Calculated properties

## gas-phase silyl group transfer between CrO2Cl2 and Si2Cl6 producing CrO2(SiCl3)Cl and SiCl4
ωB97X-D3(BJ) results
Cr-Cl distance (reacting bond in the first reactant): 2.11 Å
Cr-Cl Mayer bond order (reacting bond in the first reactant): 1.05
Hirshfeld charge on the Cr in the first reactant: 0.70 e
Si-Si distance (reacting bond in the second reactant): 2.31 Å
Si-Si Mayer bond order (reacting bond in the second reactant): 0.90
Hirshfeld charge on the Si at the reaction site in the second reactant: 0.24 e

## Pt(111)/Pca2_1-Hf0.5Zr0.5O2(111)/Pt(111) junction in short circuit, 6 cation planes thick, ordered alloy, fcc Pt strained to fit the film, abrupt single-domain model, polarization counted from cubic fluorite, with 1 O removed for each outermost cation at its top interface, polarized away from the top interface, at the interface that the polarization points toward
r2SCAN+rVV10 results
remark: not checked against measurements
distance from the film's outermost cations to the electrode's first plane: 2.75 Å
buckling of the electrode's first plane: 0.36 Å
Bader charge of the nearer half of the electrode: -1.93 e/nm²
mean Bader charge of the film's outermost O: -1.24 e
greatest height of the film's O beyond its outermost cations: 0.81 Å

## AlRh (Pm-3m, #221), Br_{i} defect, most favorable position, Br surrounded by 2 Al and 4 Rh atoms, with respect to Br in gaseous Br2
r2SCAN+rVV10 on rescaled r2SCAN geometries results
remark: not checked against measurements; the small cell strains the interstitial, raising its energy
solution energy (without zero-point energy): 9.44 eV
solution energy (with zero-point energy from r2SCAN): 9.47 eV

## association complex formed by Ta(CH3)2Cl3 and Al(CH3)3 in the gas phase before they exchange ligands to yield Ta(CH3)3Cl2 and Al(CH3)2Cl, multiplicity: singlet
r2SCAN-D4//ωB97X-D3(BJ) results
remark: not checked against measurements
enthalpy at 298 K relative to the separated reactants: -28.9 kJ/mol

## diamond cubic Si, (C_{i} + Al_{Si}) complex, overall spin moment 0 μB when the defect charge is +1, 1 μB when it is 0, metastable arrangement when it is +1
hybrid DFT (HSE06) results
remark: the same atoms are lower as another defect; one charge would lose its carrier to a band; such energies were too low in their lab check
vertical emission energy if radiative (electron capture at charge +1): 1.13 eV

## In-Zn-O in the amorphous phase (In:Zn at. ratio 5:1), O atom (bonded to 3 In; 2.81 Å from the defect) at interstitial H (charge -1; as H on metal; nearest metals In at 1.9 Å, In at 2.0 Å, In at 2.8 Å, Zn at 3.0 Å and In at 3.2 Å)
HSE06 on r2SCAN geometries results
remark: such values missed their lab check; a learned potential made the glass; usually not the lowest form at this charge; includes a lasting rearrangement of the glass
quadrupole coupling C_Q of ¹⁷O: 5.73 MHz

## CSi (P63mc, #186), C in an interstitial site at the Si core of the sessile vacancy-type Frank partial, polytype 4H, Burgers vector b = 1/4[0001], line sense ⟨11-20⟩, fault lying in (0001), best core structure located, defects 12.3 Å apart along the core
DFT (r2SCAN) results
remark: not checked against measurements
transition level above the bulk valence band (+2/0, at the core): 0.71 eV
transition level above the bulk valence band (0/-1, at the core): 1.52 eV
transition level above the bulk valence band (+2/+1, in the bulk): 0.63 eV
transition level above the bulk valence band (+1/0, in the bulk): 1.13 eV
transition level above the bulk valence band (0/-1, in the bulk): 2.22 eV
transition level above the bulk valence band (-1/-2, in the bulk): 2.32 eV

## alpha-Al2O3 (R-3c), Pt on Al's site, charge +2, spin 1/2, about C1 symmetry, nucleus: O with 4 Al at 1.84 to 2.05 Å, 3.46 Å from the atom with the most spin
hybrid DFT (HSE06) results
principal ¹⁷O hyperfine value (smallest in size): 1.67 MHz
principal ¹⁷O hyperfine value (middle in size): 1.78 MHz
principal ¹⁷O hyperfine value (largest in size): -15.4 MHz
core-polarization part of the isotropic ¹⁷O hyperfine coupling: 4.63 MHz

## aqueous oxidation of the Si-Si bond of Si(OH)3-SiH2PH2 (a cluster model of phosphorus-doped silicon) by HO2⁻, stepwise oxidative pathway, 1 M etchant, 3 added explicit waters
LC-ωPBE-D3(BJ)/SMD//B3LYP-D4 results
remark: this method missed its lab check
Gibbs energy barrier at 25 °C (largest rise from the reactants or any minimum reached first): 69.4 kJ/mol
log10 of the Eyring rate per bond in s⁻¹ (25 °C, 1 mol/L of etchant): 0.6

## Ga-Zn-O in the amorphous phase (Ga:Zn at. ratio 1:1), Ga atom (bonded to 4 O; 2.81 Å from the defect) at an O vacancy (charge 0; the missing O was bonded to 2 Ga and 1 Zn; nearest metals Ga at 1.6 Å, Zn at 1.7 Å, Ga at 2.8 Å, Zn at 3.0 Å and Ga at 3.2 Å)
HSE06 on r2SCAN geometries results
remark: such values missed their lab check; a learned potential made the glass; the sign means little, as η is near 1
quadrupole coupling C_Q of ⁷¹Ga: 27.7 MHz

## amorphous In-Ga oxide (In:Ga = 2:1), O atom (bonded to 2 In and 1 Ga; 3.07 Å from the defect) at interstitial H (charge -1; as a hydroxyl; nearest metals In at 2.5 Å, Ga at 2.7 Å, In at 2.8 Å, In at 2.8 Å and Ga at 2.9 Å)
DFT (r2SCAN) results
remark: such values missed their lab check; a learned potential made the glass; it may ionize in a larger cell; metals trap two of the electrons, and in HSE06 such forms are almost never as stable as charge +1; includes a lasting rearrangement of the glass
quadrupole coupling C_Q of ¹⁷O: 4.90 MHz
field-gradient asymmetry η: 0.85

## h-BN, (N_{B} + Mg_{B}) complex, in the +2 charge state, C1 point group, lattice fixed at experiment
DFT (r2SCAN) results
bond length N-N (the shortest at the defect): 1.276 Å
net spin moment: 1 μB

## an As dangling bond (backed by two Ga and one Al) near the interface of Al2O3 on As-terminated GaAs(001), 1.0 Å into the GaAs from interface 2, the lower As-terminated (001) face of GaAs against Al2O3, total charge 0, reaction: As-H → bare As + H on a nearby anion
RPBE results
remark: one path at one site in one model; not checked against measurements
forward barrier: 1.62 eV
reverse barrier: 0.39 eV
reaction energy (final less initial state): 1.22 eV

## B4 OZn, (H_{i} + Cu_{Zn}) complex, total magnetization (μB): 1 for q = +1, 0 for q = 0
DFT (r2SCAN) results
mass-weighted displacement ΔQ between the charge states (+1/0): 3.19 amu^½ Å
largest displacement of an atom between the charge states (+1/0): 0.33 Å

## (001)-stacked superlattice of perovskite-structured BaTiO3 and BaZrO3, 3 and 1 cation planes in turn, stress-free, space group Pmc21, pseudocubic axes a ≤ b, single domain at 0 K and fixed strain
DFT (PBEsol) results
remark: the same calculation in r2SCAN+rVV10 missed its lab check; the cell is polar, so this may be a frozen ferroelectric's response
permittivity between fields of ±1 MV/cm (normal to the layers): 91.9
polarization induced by 1 MV/cm (normal to the layers): 8.05 μC/cm²
energy density stored at 1 MV/cm (normal to the layers): 3.84 J/cm³

## V_O–N complex near the a-Al2O3/bixbyite In2O3(001) interface, site in bixbyite In2O3, depth 4.7 Å, origin at interface 1
HISS results
remark: one site in one model; shallow levels aren't counted; the passivant doesn't stay bonded at the defect; the defect moves or rebonds away from this site; includes a wider rearrangement of the stack; a more oxidized form may be more stable
stable charge with the Fermi level at the VBM of bixbyite In2O3: 5 e

## low-cristobalite SiO2(101) with 4.9 single silanol groups per square nanometre, reaction O-SiH3* + H2O2 → O-SiH2(OH)* + H2O (oxidant's insertion; following O-H* + SiH3(NiPr2) → O-SiH3* + HNiPr2; the grafted Si is bonded to one O of the surface), slab model with a 1.63 nm² lateral cell
rev-vdW-DF2//r2SCAN+rVV10 results
remark: not checked against measurements
activation barrier (from the adsorbed state): 0.55 eV

## OH/H-terminated GaN(10-10) (OH on every top Ga, H on every top N) with 4.1 OH nm⁻² exchanged for Br, reaction OH(surface) + HBr(g) → Br(surface) + H2O(g), periodic surface cell, 0.99 nm² in area
RPBE//r2SCAN+rVV10 results
remark: not checked against measurements
mean reaction energy (from zero up to this coverage): -0.39 eV
mean reaction energy (from 2.0 per nm² up to this coverage): -0.27 eV

## BP (F-43m, #216), shear plane (111), shear direction [-1-12], remaining stresses zero
DFT (r2SCAN) results
lowest phonon frequency (over a small supercell's wavevectors without the translations, negative if imaginary, at 24.5% shear strain): 6.36 THz

## InGaZnO4 (P2/m), N on O's site next to Zn on Ga's site, with its cations ordered, on the O site with 2 Ga + 2 Zn neighbours at a mean 1.99 Å, net spin 2 μB at charge +2 and 1 μB at charge +1, in a metastable form at charge +2
HISS results
remark: one charge is never the lowest (negative U); this method missed its lab check
transition level above valence band (+2/+1): 1.67 eV
transition level below conduction band (+2/+1): 2.37 eV

## gas-phase formation of IrF4I2 and HF from IrF5I and HI by protonolysis
ωB97M-V//ωB97X-D3(BJ) results
remark: this method missed its lab check on activation energies; strong spin-orbit coupling is left out
transition-state enthalpy at 298 K (relative to the separated reactants, quartet path, step 2 of 2): -87.7 kJ/mol

## reaction Al(N(CH3)2)3* → Al(N(CH3)2)2* + N(CH3)2* on Al/Ni-terminated NiAl(110) precovered with 21.9 Ni per nm², slab area 1.64 × 10⁻¹⁴ cm² per cell
rev-vdW-DF2 results
remark: the program warned about an electronic state
Al-N distance in the transition state (breaking bond): 2.94 Å
magnitude of the transition state's imaginary frequency (rigid slab): 100 cm-1
net Bader charge on the adsorbate in the transition state: 0.55 e
zero-point correction to the forward barrier: -0.06 eV

## W (Pm-3n, #223), one chlorine atom captured by a single vacancy, lowest in energy of the symmetry-distinct W sites, Cl–W coordination number 8
PBEsol on rescaled r2SCAN geometries results
remark: not checked against measurements
binding energy of interstitial Cl to the vacancy (positive if they attract, without zero-point energy): 5.53 eV
binding energy of interstitial Cl to the vacancy (positive if they attract, with zero-point energy from r2SCAN): 5.57 eV

## In-Zn-O in the amorphous phase (In:Zn at. ratio 2:1), In atom (bonded to 5 O and 1 H; to 6 O without the defect; 1.97 Å from the defect) at interstitial H (charge -1; as H on metal; nearest metals In at 1.9 Å, In at 2.0 Å, In at 2.2 Å, In at 3.0 Å and Zn at 3.3 Å)
DFT (r2SCAN) results
remark: not checked against measurements; a learned potential made the glass; usually not the lowest form at this charge; includes a lasting rearrangement of the glass; without the cell's charged background, about 0.2 eV higher per unit of positive charge; with the core hole its sign may differ
initial-state In 1s binding-energy shift (relative to its element's mean in the defect-free film): 0.13 eV
initial-state In 1s binding-energy shift (relative to the same atom without the defect): 0.29 eV

## Cu(hfac)(vtms) adsorbed on Al/Cu-terminated η2-CuAl(001) (axes b < c < a), hfac: hexafluoroacetylacetonate, vtms: vinyltrimethylsilane, SiC5H12
r2SCAN+rVV10//rev-vdW-DF2 results
remark: the same calculation in rev-vdW-DF2 missed its lab check on binding energies
harmonic free energy of adsorption at 10 Pa (200 °C): -2.50 eV
harmonic free energy of adsorption at 10 Pa (300 °C): -2.19 eV
harmonic free energy of adsorption at 10 Pa (400 °C): -1.88 eV

## vitreous As2Se3, reaction Se-Se + HCl → Se-Cl + H-Se of one molecule with one Se-Se bond, typical-bond average, N = 2
PBE0-D3(BJ) on r2SCAN+rVV10 geometries results
remark: barely checked against measurements; a learned potential made the glass; probably about 0.2 eV too low, to judge by coupled cluster on molecules; many such bonds gave no path; at some sites a higher saddle may lie on the way
transition-state energy (relative to the free gas and the empty glass): 1.33 eV
activation barrier (from the molecule's lowest state beside the bond): 1.62 eV

## CTa (Fm-3m, #225), free-standing (110) nanofilm (thickness 0.63 nm), 4-layer slab
DFT (r2SCAN) results
relaxed interlayer spacing (layers 1 and 2 from the top): 1.417 Å
relaxed interlayer spacing (layers 2 and 3 from the top): 1.709 Å
relaxed interlayer spacing (layers 3 and 4 from the top): 1.417 Å

## Al3Pd2 (P-3m1, #164), D5_13, shear on the (11-20) plane in the [0001] direction, remaining stresses relaxed to zero
DFT (r2SCAN) results
remark: the indices depend on the axes' setting, which may be turned 180° about c from the usual one
volume change (at 1.4% shear strain): 0.0 %
volume change (at 3.5% shear strain): 0.1 %
volume change (at 7% shear strain): 0.2 %
volume change (at 10.5% shear strain): 0.4 %
volume change (at 14% shear strain): 0.7 %
volume change (at 17.5% shear strain): 0.9 %

## bare NiSi (010) substrate (Pnma axes, b < a, c), Ge atom (bonded to 4 Cl, and to Si of the surface) of intact adsorbed GeCl4, coverage 0.89 × 10¹⁴ cm⁻²
r2SCAN+rVV10 results
remark: the thin slab distorts; the surface is metastable, as it has a lower form; partly dissociated, with a bond stretched by over 18%; at best metastable, as a reacted form is lower
shortest bond length Ge-Cl: 2.15 Å
longest bond length Ge-Cl: 2.55 Å
bond length Ge-Si (to the surface): 2.51 Å
height above the adsorbate-free surface's top heavy atom: 2.2 Å

## HfSiO4 (I41/amd), vacancy of O next to interstitial H, charge -3, atom: O with 1 Si at 1.58 Å and 1 Hf at 1.99 Å, 4.3 Å from the defect
DFT (r2SCAN) results
Bader charge of O (ground state): -1.48 e
change in the Bader charge of O (from the perfect crystal): 0.00 e

## product complex of the gas-phase protolysis Hf(N(CH3)2)4 + CH3CH(CH3)OH → Hf(CH3CH(CH3)O)(N(CH3)2)3 + HN(CH3)2, multiplicity: singlet
ωB97X-D3(BJ) results
H-N distance (bond that the reaction forms): 1.02 Å
H-N Mayer bond order (bond that the reaction forms): 0.95

## gaseous LaH(NEtMe)2, name: bis(ethylmethylamido)hydridolanthanum
ωB97X-D3(BJ) results
La-H distance (center to ligand): 2.191 Å
shortest La-N distance (center to ligand): 2.281 Å
longest La-N distance (center to ligand): 2.287 Å
H-La-N angle: 117 degrees
N-La-N angle: 126 degrees